HfNbS4 (P2/m), sheet, 1 layer / PBE+D3(BJ) / DOS within ~0.2 eV of E_F 0.413 states/eV per atom
TiNiCuZn (P4mm) / PBE / DOS within ~0.2 eV of E_F 0.730 states/eV per atom / average Fermi velocity 3.066 10⁵ m/s